Computed values

Within LAK on r2SCAN geometries, an O atom (bonded to 1 In and 3 Zn; to 1 In and 2 Zn without the defect; 3.65 Å from the defect) at interstitial H (charge -1; as a hydroxyl; nearest metals Zn at 2.5 Å, In at 2.5 Å, Zn at 2.5 Å, Zn at 2.6 Å and In at 2.7 Å) in a-In–Ga–Zn–O with cation ratio In:Ga:Zn = 2:1:3 (remark: such values missed their lab check; a learned potential made the glass; it may ionize in a larger cell; metals trap two of the electrons, and in HSE06 such forms are almost never as stable as charge +1) is found to have a ¹⁷O QCC (C_Q) of -2.96 MHz.

An O atom (bonded to 2 In and 2 Zn at 1.98 to 2.18 Å) in indium zinc oxide (amorphous, 1 In per 5 Zn) (pristine structure from quench run 3) was studied in r²SCAN (remark: such values missed their lab check; a learned potential made the glass), where its ¹⁷O QCC (C_Q) equals -1.08 MHz and its electric field gradient asymmetry parameter equals 0.79.

Within LAK on r2SCAN geometries, an O atom (bonded to 4 In; 3.14 Å from the defect) at interstitial H (charge -1; as a hydroxyl; nearest metals In at 2.6 Å, Zn at 2.8 Å, In at 2.8 Å, In at 2.9 Å and In at 3.0 Å) in a-In–Ga–Zn–O with cation ratio In:Ga:Zn = 3:1:1 (remark: such values missed their lab check; a learned potential made the glass; it may ionize in a larger cell; metals trap two of the electrons, and in HSE06 such forms are almost never as stable as charge +1; includes a lasting rearrangement of the glass) is found to have a ¹⁷O QCC (C_Q) of 2.13 MHz.

An O atom (bonded to 2 In and 1 Zn; 2.79 Å from the defect) at an O vacancy holding two H (charge 0; as two H on metals; the missing O was bonded to 3 In; nearest metals In at 1.9 Å, In at 2.3 Å, In at 2.4 Å, Zn at 3.2 Å and Zn at 3.3 Å) in indium zinc oxide (amorphous, 1 In per 1 Zn) was studied in r²SCAN (remark: such values missed their lab check; a learned potential made the glass; includes a lasting rearrangement of the glass), where its ¹⁷O QCC (C_Q) equals 5.26 MHz and its electric field gradient asymmetry parameter equals 0.27.

Within HSE06 on r2SCAN geometries, an O atom (bonded to 3 Ga at 1.83 to 2.01 Å) in Ga2O3 in the amorphous phase (pristine structure from quench run 5) (remark: such values missed their lab check; a learned potential made the glass) is found to have a ¹⁷O QCC (C_Q) of 6.03 MHz.

An O atom (bonded to 2 In and 2 Ga; 3.95 Å from the defect) at interstitial H (charge +1; as a hydroxyl; nearest metals Ga at 2.5 Å, In at 2.7 Å, In at 2.8 Å, Ga at 3.1 Å and In at 3.1 Å) in indium gallium oxide (amorphous, 2 In per 1 Ga) was studied in LAK on r2SCAN geometries (remark: such values missed their lab check; a learned potential made the glass; includes a lasting rearrangement of the glass), where its ¹⁷O QCC (C_Q) equals 1.43 MHz.

Within HSE06 on r2SCAN geometries, an O atom (bonded to 2 In and 2 Ga at 1.91 to 2.27 Å) in amorphous In-Ga oxide (In:Ga = 1:2) (defect-free, quenched sample 7) (remark: such values missed their lab check; a learned potential made the glass) is found to have a ¹⁷O QCC (C_Q) of -3.38 MHz.

Within LAK on r2SCAN geometries, an O atom (neighbours Ga at 1.90 Å (which has 4 O), Ga at 1.91 Å (4 O), In at 2.31 Å (7 O), In at 2.63 Å (5 O); 2.82 Å from the defect) at an O vacancy holding two H (charge 0; as two H on metals; the missing O was bonded to 2 In and 2 Zn; nearest metals In at 2.0 Å, Zn at 2.0 Å, Zn at 2.2 Å, In at 2.7 Å and Ga at 3.3 Å) in non-crystalline InGaZnO4 formed by cooling at 3 kelvin per picosecond (remark: such values missed their lab check; a learned potential made the glass; the sign means little, as η is near 1) is found to have a ¹⁷O QCC (C_Q) of -3.23 MHz and an electric field gradient asymmetry parameter of 0.97.

Within r²SCAN, an O atom (bonded to 3 In and 1 Zn; 3.77 Å from the defect) at an O vacancy (charge +2; the missing O was bonded to 2 In and 2 Zn; nearest metals In at 2.4 Å, In at 2.5 Å, Zn at 2.5 Å, Zn at 2.9 Å and Zn at 2.9 Å) in indium zinc oxide (amorphous, 1 In per 3 Zn) (remark: such values missed their lab check; a learned potential made the glass) is found to have a ¹⁷O QCC (C_Q) of 3.37 MHz and an electric field gradient asymmetry parameter of 0.62.

An O atom (bonded to 2 In and 1 Zn; 2.85 Å from the defect) at interstitial H (charge +1; as a hydroxyl; nearest metals Zn at 2.3 Å, In at 2.6 Å, In at 2.7 Å, In at 2.7 Å and In at 2.8 Å) in indium zinc oxide (amorphous, 2 In per 1 Zn) was studied in HSE06 on r2SCAN geometries (remark: such values missed their lab check; a learned potential made the glass; the structure isn't a minimum in HSE06), where its ¹⁷O QCC (C_Q) equals 4.95 MHz.

Within HSE06 on r2SCAN geometries, an O atom (bonded to 2 In and 2 Zn; 2.78 Å from the defect) at an O vacancy with one H 4.0 Å away (charge -1; as H on metal; the missing O was bonded to 2 In and 2 Zn; the metals nearest to the vacant site are In at 1.3 Å, In at 1.7 Å, In at 2.8 Å, Zn at 3.8 Å and Ga at 3.8 Å) in a-In–Ga–Zn–O with cation ratio In:Ga:Zn = 3:1:2 (remark: such values missed their lab check; a learned potential made the glass; metals trap two of the electrons, and in HSE06 such forms are almost never as stable as charge +1) is found to have a ¹⁷O QCC (C_Q) of 0.79 MHz.

An O atom (bonded to 4 In; 3.37 Å from the defect) at an O vacancy holding two H (charge +2; as one H on metal and a hydroxyl; the missing O was bonded to 2 In and 1 Zn; nearest metals Zn at 1.9 Å, In at 2.3 Å, In at 2.5 Å, Zn at 2.7 Å and In at 3.4 Å) in indium zinc oxide (amorphous, 5 In per 1 Zn) was studied in HSE06 on r2SCAN geometries (remark: such values missed their lab check; a learned potential made the glass), where its ¹⁷O QCC (C_Q) equals -3.88 MHz.

Within r²SCAN, an O atom (bonded to 3 In; 2.92 Å from the defect) at an O vacancy (charge +2; the missing O was bonded to 3 In and 1 Ga; nearest metals In at 2.4 Å, In at 2.5 Å, Ga at 2.6 Å, In at 2.8 Å and Zn at 3.4 Å) in a-In–Ga–Zn–O with cation ratio In:Ga:Zn = 5:1:6 (remark: such values missed their lab check; a learned potential made the glass) is found to have a ¹⁷O QCC (C_Q) of 6.07 MHz and an electric field gradient asymmetry parameter of 0.48.

An O atom (bonded to 1 In, 1 Ga and 1 Zn; 2.14 Å from the defect) at interstitial H (charge -1; as a hydroxyl; nearest metals Zn at 2.5 Å, Ga at 2.5 Å, Zn at 2.5 Å, Ga at 2.7 Å and Zn at 3.0 Å) in a-In–Ga–Zn–O with cation ratio In:Ga:Zn = 1:3:6 was studied in r²SCAN (remark: such values missed their lab check; a learned potential made the glass; metals trap two of the electrons, and in HSE06 such forms are almost never as stable as charge +1; includes a lasting rearrangement of the glass), where its ¹⁷O QCC (C_Q) equals 4.46 MHz and its electric field gradient asymmetry parameter equals 0.20.

An O atom (bonded to 3 In; 3.32 Å from the defect) at an O vacancy (charge +2; the missing O was bonded to 2 In and 1 Zn; nearest metals Zn at 1.9 Å, In at 2.2 Å, In at 2.3 Å, In at 3.2 Å and In at 3.5 Å) in a-In–Ga–Zn–O with cation ratio In:Ga:Zn = 10:1:1 was studied in LAK on r2SCAN geometries (remark: such values missed their lab check; a learned potential made the glass), where its ¹⁷O QCC (C_Q) equals 2.55 MHz.

An O atom (bonded to 1 In, 2 Ga and 1 Zn; 2.91 Å from the defect) at an O vacancy holding one H (charge -1; as H on metal; the missing O was bonded to 1 In and 2 Ga; nearest metals Ga at 1.9 Å, In at 2.0 Å, Ga at 2.5 Å, Zn at 2.7 Å and In at 3.1 Å) in a-In–Ga–Zn–O with cation ratio In:Ga:Zn = 1:2:1 was studied in r²SCAN (remark: such values missed their lab check; a learned potential made the glass; metals trap two of the electrons, and in HSE06 such forms are almost never as stable as charge +1; includes a lasting rearrangement of the glass), where its ¹⁷O QCC (C_Q) equals -2.29 MHz and its electric field gradient asymmetry parameter equals 0.42.

Within HSE06 on r2SCAN geometries, an O atom (bonded to 2 In, 1 Ga and 1 Zn; to 1 In, 1 Ga and 1 Zn without the defect; 3.81 Å from the defect) at an O vacancy holding one H (charge -1; as H on metal; the missing O was bonded to 1 In, 1 Ga and 1 Zn; nearest metals Zn at 2.2 Å, Ga at 2.2 Å, In at 2.5 Å, Ga at 2.8 Å and Zn at 3.1 Å) in a-In–Ga–Zn–O with cation ratio In:Ga:Zn = 1:4:1 (remark: such values missed their lab check; a learned potential made the glass; it may ionize in a larger cell; metals trap two of the electrons, and in HSE06 such forms are almost never as stable as charge +1) is found to have a ¹⁷O QCC (C_Q) of -4.57 MHz.

An O atom (bonded to 4 Zn; 2.77 Å from the defect) at an O vacancy holding one H (charge +1; as H on metal; the missing O was bonded to 1 Ga and 3 Zn; nearest metals Ga at 1.7 Å, Zn at 2.2 Å, Zn at 2.3 Å, Zn at 2.6 Å and Zn at 3.4 Å) in gallium zinc oxide (amorphous, 1 Ga per 2 Zn) was studied in HSE06 on r2SCAN geometries (remark: such values missed their lab check; a learned potential made the glass), where its ¹⁷O QCC (C_Q) equals -1.84 MHz.

An O atom (of a hydroxyl; neighbours In at 2.19 Å (which has 6 O), In at 2.20 Å (6 O), In at 2.32 Å (5 O); H at 1.005 Å; 1.01 Å from the defect) at interstitial H (charge +1; as a hydroxyl; nearest metals Ga at 2.6 Å, Zn at 2.6 Å, In at 2.7 Å, In at 2.7 Å and In at 2.7 Å) in a-In–Ga–Zn–O with cation ratio In:Ga:Zn = 2:3:1 was studied in r²SCAN (remark: such values missed their lab check; a learned potential made the glass; the structure isn't a minimum in HSE06; includes a lasting rearrangement of the glass), where its ¹⁷O QCC (C_Q) equals -4.50 MHz and its electric field gradient asymmetry parameter equals 0.73.

Within r²SCAN, an O atom (bonded to 2 In and 1 Ga at 1.84 to 2.06 Å) in a-In–Ga–Zn–O with cation ratio In:Ga:Zn = 4:1:1 (pristine structure from quench run 6) (remark: such values missed their lab check; a learned potential made the glass) is found to have a ¹⁷O QCC (C_Q) of 5.28 MHz and an electric field gradient asymmetry parameter of 0.25.

Within HSE06 on r2SCAN geometries, an O atom (bonded to 1 In, 1 Ga and 1 Zn; 2.87 Å from the defect) at interstitial H (charge -1; as H on metal; nearest metals Zn at 1.7 Å, In at 1.8 Å, In at 2.6 Å, In at 3.3 Å and Ga at 3.7 Å) in a-In–Ga–Zn–O with cation ratio In:Ga:Zn = 3:2:1 (remark: such values missed their lab check; a learned potential made the glass; usually not the lowest form at this charge) is found to have a ¹⁷O QCC (C_Q) of 5.16 MHz.

An O atom (bonded to 1 In and 2 Ga; 3.92 Å from the defect) (the higher in coupling of 2 such) at interstitial H (charge +1; as a hydroxyl; nearest metals Ga at 2.4 Å, Ga at 2.5 Å, Ga at 2.5 Å, Zn at 2.6 Å and In at 3.1 Å) in a-In–Ga–Zn–O with cation ratio In:Ga:Zn = 1:3:2 was studied in LAK on r2SCAN geometries (remark: such values missed their lab check; a learned potential made the glass), where its ¹⁷O QCC (C_Q) equals 5.73 MHz.

An O atom (bonded to 2 In and 2 Ga at 1.94 to 2.21 Å) (the higher in coupling of 2 such) in indium gallium oxide (amorphous, 1 In per 1 Ga) (pristine structure from quench run 8) was studied in r²SCAN (remark: such values missed their lab check; a learned potential made the glass), where its ¹⁷O QCC (C_Q) equals 2.83 MHz and its electric field gradient asymmetry parameter equals 0.37.

An O atom (bonded to 1 Ga and 2 Zn at 1.84 to 1.96 Å) (the higher in coupling of 2 such) in gallium zinc oxide (amorphous, 1 Ga per 1 Zn) (pristine structure from quench run 5) was studied in HSE06 on r2SCAN geometries (remark: such values missed their lab check; a learned potential made the glass), where its ¹⁷O QCC (C_Q) equals 6.14 MHz.

An O atom (bonded to 2 Ga and 1 Zn; 2.54 Å from the defect) at interstitial H (charge -1; as a hydroxyl; nearest metals Zn at 2.4 Å, Ga at 2.4 Å, Ga at 2.4 Å, Zn at 2.5 Å and Ga at 2.6 Å) in gallium zinc oxide (amorphous, 2 Ga per 1 Zn) was studied in LAK on r2SCAN geometries (remark: such values missed their lab check; a learned potential made the glass; metals trap two of the electrons; includes a lasting rearrangement of the glass), where its ¹⁷O QCC (C_Q) equals 3.68 MHz.

An O atom (neighbours Ga at 1.85 Å (which has 4 O), Ga at 1.91 Å (5 O), Ga at 2.10 Å (5 O); 2.45 Å from the defect) at interstitial H (charge -1; as H on metal; nearest metals Ga at 1.5 Å, Ga at 2.6 Å, Ga at 2.7 Å, In at 2.8 Å and Ga at 3.1 Å) in indium gallium oxide (amorphous, 1 In per 5 Ga) was studied in r²SCAN (remark: such values missed their lab check; a learned potential made the glass; usually not the lowest form at this charge; includes a lasting rearrangement of the glass), where its ¹⁷O QCC (C_Q) equals 5.82 MHz and its electric field gradient asymmetry parameter equals 0.64.

An O atom (bonded to 2 In and 2 Zn; 2.74 Å from the defect) at an O vacancy holding one H (charge -1; as H on metal; the missing O was bonded to 4 Zn; nearest metals Zn at 1.8 Å, Zn at 1.8 Å, Zn at 2.0 Å, Zn at 2.1 Å and Zn at 2.9 Å) in indium zinc oxide (amorphous, 1 In per 2 Zn) was studied in r²SCAN (remark: such values missed their lab check; a learned potential made the glass; it may ionize in a larger cell; metals trap two of the electrons, and in HSE06 such forms are almost never as stable as charge +1), where its ¹⁷O QCC (C_Q) equals 1.11 MHz and its electric field gradient asymmetry parameter equals 0.84.

An O atom (bonded to 1 In and 2 Ga at 1.84 to 2.11 Å) in a-In–Ga–Zn–O with cation ratio In:Ga:Zn = 1:1:2 (pristine structure from quench run 7) was studied in HSE06 on r2SCAN geometries (remark: such values missed their lab check; a learned potential made the glass), where its ¹⁷O QCC (C_Q) equals 6.14 MHz.

Within LAK on r2SCAN geometries, an O atom (bonded to 2 In and 2 Zn; 3.14 Å from the defect) at an O vacancy (charge 0; the missing O was bonded to 2 In and 2 Zn; nearest metals Zn at 1.6 Å, Zn at 1.7 Å, In at 2.0 Å, In at 2.3 Å and Ga at 3.3 Å) in amorphous In-Ga-Zn oxide (In:Ga:Zn = 5:1:3) (remark: such values missed their lab check; a learned potential made the glass; the structure isn't a minimum in HSE06) is found to have a ¹⁷O QCC (C_Q) of 2.11 MHz.

An O atom (bonded to 3 Ga; 3.43 Å from the defect) at an O vacancy (charge +2; the missing O was bonded to 3 Ga; nearest metals Ga at 1.8 Å, Ga at 2.0 Å, Ga at 2.4 Å, Ga at 3.2 Å and Ga at 3.2 Å) in gallium zinc oxide (amorphous, 5 Ga per 1 Zn) was studied in r²SCAN (remark: such values missed their lab check; a learned potential made the glass), where its ¹⁷O QCC (C_Q) equals 4.34 MHz and its electric field gradient asymmetry parameter equals 0.81.

An O atom (bonded to 3 In and 1 Ga; 3.79 Å from the defect) at interstitial H (charge -1; as a hydroxyl; nearest metals Ga at 2.3 Å, Ga at 2.4 Å, In at 2.8 Å, In at 3.0 Å and In at 3.1 Å) in amorphous In-Ga oxide (In:Ga = 3:1) was studied in LAK on r2SCAN geometries (remark: such values missed their lab check; a learned potential made the glass; it may ionize in a larger cell; metals trap two of the electrons, and in HSE06 such forms are almost never as stable as charge +1), where its ¹⁷O QCC (C_Q) equals -3.08 MHz.